Computed values

According to revTPSS, SrYTiB₂O₇ (R3) (remark: doubtful: it includes the strain energy of another functional's geometry) has an enthalpy of mixing ΔH_mix from the R32 end members SrTi₂B₂O₇ and SrY₂B₂O₇ of 10.40 meV per atom.